Simulation summary

Nb3 Ni1 (Pm-3n)
functional: PBEsol
volume: 16 Å³/atom

Ca2AgAl7 (P4mm), Mg substituting for Ag, 1 in 4
functional: LDA
remark: doubtful: it includes the strain energy of another functional's geometry
substitution energy: 1.1 eV

TiIr5 (Cmmm)
functional: r2SCAN+SOC
density of states within about 0.2 eV of the Fermi level: 0.782 states/eV per atom

Ga1 In2 P2 Sb1 (I-4m2)
functional: PBEsol
elastic constant C44: 34.07 GPa
Poisson's ratio (Hill average): 0.297
Vickers hardness (empirical estimate): 4.260 GPa
longitudinal speed of sound in a polycrystal: 4.381 km/s
transverse speed of sound in a polycrystal: 2.353 km/s
elastic Debye temperature: 263.3 K